Calculated properties

## zinc-blende GaAs [#216], point defect V_Ga, charge -2, spin 1/2, about C3v symmetry, nucleus: As with 3 Ga at 2.45 to 2.46 Å, with the most spin
DD-PBE0 on HSE06 geometries results
remark: sensitive to the k-mesh; the isotropic part lacks core polarization
⁷⁵As isotropic hfcc: 290 MHz
axial hyperfine interaction parameter b for ⁷⁵As (where A∥ = a + 2b): 141 MHz